Computed values

According to GGA-PBE, molybdenum cobalt nickel phosphide (Mo2CoNiP2) in No. 189 ([0001]–[1-100] shear strain: +4.5%) (remark: doubtful: the average over energy may be far from the value at the Fermi level itself, and can even change the other way) has an average DOS within approximately ±0.4 eV of the Fermi level of 0.637 states/eV per atom.

At the MACE-MPA-0 (machine-learned potential) level, cesium gold indium bromide (Cs2AuInBr6) in No. 139 shows a minimum optical phonon frequency ω_min at the Γ point (imaginary modes negative) of -32.74 1/cm.

According to PET-OMat-S (machine-learned potential), Nb3V2N5 in Amm2 has an isotropic shear modulus μ (Hill approximation) of 219.5 GPa and an E_VRH of 535.4 GPa.

According to GGA-PBE, Pb2SiN2Cl2 in No. 12 (under 2 GPa) (remark: doubtful) has a theoretical energy band gap of 2.44 eV.